Simulation summary

OFR2 run on CaAu in Cmcm, no. 63, neutral Ca vacancy, supercell size: 24 atoms, chemical potential limit: Au-rich (remark: doubtful: it includes the strain energy of another functional's geometry) finished: formation energy = 0.79 eV
r2SCAN run on ZnCd3Hg2O6 in Cm, no. 8 finished: highest zone-centre vibration of the computed cell = 662.2 cm⁻¹
optB88-vdW run on PbSnS2 in R-3m, no. 166, Al at the Sn position, 1 out of 7 finished: calculated widest gap near the Fermi level = 0.583 eV, calculated gap between filled and empty levels = 0.000 eV [measured: undoped PbSnS2 (Pnma): optical gap 1.05 eV]
HSE12 run on zinc blende ZnO finished: calculated widest gap near the Fermi level = 2.896 eV, calculated gap between filled and empty levels = 2.896 eV [measured: band gap 3.27 eV (zinc blende)]
HSE06 run on Al6P5Sb in C2, no. 5, (100) face, 17.7 Å thick film finished: calculated band gap = 1.45 eV
HSE06 run on La8Zn in I4/mmm, no. 139, (110) face, 15.1 Å thick film finished: work function = 2.86 eV
HSE06 run on pyrite-type RuO2, Br at the O position, 1 out of 16 finished: density of states within about 0.4 eV of the Fermi level = 0.250 states/eV per atom
PBEsol run on Ta2Ti in P63/mmc finished: density of states within about 0.4 eV of the Fermi level = 1.174 states/eV per atom
HISS run on BaNi2Ge in P6_3/mmc, no. 194, As at the Ge position, 1 out of 8 finished: density of states within about 0.4 eV of the Fermi level = 0.480 states/eV per atom
r2SCAN run on Y2HfN3 in I4/mmm, La substituting for Y, 1 in 10 finished: density of states within about 0.4 eV of the Fermi level = 0.182 states/eV per atom
LDA run on MgCoAs in Pnma, no. 62, (010) face, 5.9 Å thick film finished: density of states within about 0.2 eV of the Fermi level = 0.888 states/eV per atom
r2SCAN run on CaPd12Sn3 in P4/mmm, Ga substituting for Sn (site 2 of 2), 1 in 6 finished: substitution energy = 0.26 eV